DFT results

| Compound | Case | Functional | Remark | Result |
|---|---|---|---|---|
| Al-doped, O-deficient tetragonal HfO2 (P42/nmc) with Al on 6.25% of cation sites and compensating vacancies on 1.56% of O sites | 0% biaxial strain relative to the polar phase's (001) plane, lowest-energy orientation for this phase, one Hf30Al2O63 SQS cell | r2SCAN+rVV10 | the tetragonal cell is distorted, and is tetragonal only on average | mass density 10.099 g/cm^3; effective polar-mode frequency 257 cm⁻¹ |
| solid Fe(tmeda)(hfac)2 | molecular crystal, space group P21/c, 4 formula units per primitive cell | rev-vdW-DF2 | - | ρ 1.771 g/cm^3; cell edge length parallel to the unique axis 10.335 Å |